{"compound": "the reaction O2* → 2 O* on Rh(111) precovered with 6.0 CO per nm²", "system": "1.01 nm² cell", "method": "RPBE//rev-vdW-DF2", "remark": "any barrier to entering the layer is left out", "E_TS − E(gas-phase reactant) [eV]": -0.54}
{"compound": "*RuH(PF2)2 → *Ru(PF2)2 + *H over Ru(0001)", "method": "rev-vdW-DF2", "remark": "this method puts whole depositions too far uphill", "reaction energy for separately adsorbed reactants and products [eV]": -0.19}
{"compound": "magnesium- and tin-codoped wurtzite AlN, with 12.5% and 12.5% of cation sites occupied, respectively", "system": "zero external stress, random alloy modelled by one Al36Mg6Sn6N48 SQS, no domain walls", "method": "r²SCAN+rVV10", "remark": "this method missed its lab check", "d33 [pm/V]": 7.0, "d31 [pm/V]": -2.9, "d15 [pm/V]": -3.5, "piezoelectric strain coefficient d33,f of a laterally clamped film, along c [pm/V]": 5.14}
{"compound": "pair of neutral Sr and W atoms in vacuum", "system": "lowest state found, referenced to the free atoms", "method": "scalar-relativistic MP2", "remark": "not checked against measurements; lacks spin-orbit coupling, which matters here", "interaction energy at a separation of 1.1 Å [eV]": 142.6, "interaction energy at a separation of 1.2 Å [eV]": 91.58, "interaction energy at a separation of 1.3 Å [eV]": 59.51, "interaction energy at a separation of 1.4 Å [eV]": 38.66, "interaction energy at a separation of 1.5 Å [eV]": 24.57, "interaction energy at a separation of 1.6 Å [eV]": 15.41}